formula & space group & measured & method & remark & result \\
\hline
monoclinic CdZn$_{2}$S$_{3}$ & Cc, monoclinic & - & HSE06 & - & computed least direct gap 2.82 eV; computed band gap with spin-orbit coupling 2.81 eV \\
orthorhombic Ca$_{3}$MnO$_{4}$ & Cmmm, orthorhombic & - & HSE06 & - & computed least direct gap 4.69 eV \\
monoclinic SbOCl (antimony oxychloride) & P2$_{1}$/c, monoclinic & - & HSE06 & - & computed least direct gap 4.25 eV; computed band gap with spin-orbit coupling 4.12 eV; computed least direct gap with spin-orbit coupling 4.12 eV \\
orthorhombic Te$_{2}$I (ditellurium iodide) & Pnma, orthorhombic & Te2I (phase not stated): band gap = 0.69 eV (single crystal, thermal gap from conductivity, electrical conductivity vs temperature) & HSE06 & - & computed least direct gap 0.83 eV; computed band gap with spin-orbit coupling 0.65 eV; computed least direct gap with spin-orbit coupling 0.65 eV \\
rhombohedral Tl$_{2}$DyGaI$_{6}$ & R3, rhombohedral & - & HSE06 & 4f levels left out & computed least direct gap 3.31 eV; computed band gap with spin-orbit coupling 3.07 eV; computed least direct gap with spin-orbit coupling 3.14 eV \\
PbUO4 & C2/c & - & HSE06 & - & computed least direct gap 3.68 eV; computed band gap with spin-orbit coupling 3.31 eV; computed least direct gap with spin-orbit coupling 3.33 eV \\
rhombohedral Li$_{6}$CuF$_{12}$ & R-3, rhombohedral & - & HSE06 & - & computed least direct gap 0.06 eV \\
monoclinic C$_{12}$H$_{16}$N$_{4}$O$_{6}$S & P2$_{1}$, monoclinic & - & HSE06 & - & computed least direct gap 4.37 eV; computed band gap with spin-orbit coupling 4.34 eV \\
Rb3Dy3ZrS8 & R-3m & - & HSE06 & 4f levels left out & computed least direct gap 2.73 eV \\
MgMn3TiO8 & P1 & - & r²SCAN+U & - & computed least direct gap 1.22 eV \\
orthorhombic Ag$_{2}$MnSnSe$_{4}$ & Pmn2$_{1}$, orthorhombic & - & HSE06 & - & computed least direct gap 1.13 eV; computed band gap with spin-orbit coupling 1.10 eV \\
tetragonal CaZnPF & P4/nmm, tetragonal & - & HSE06 & - & computed least direct gap 2.10 eV; computed band gap with spin-orbit coupling 2.09 eV \\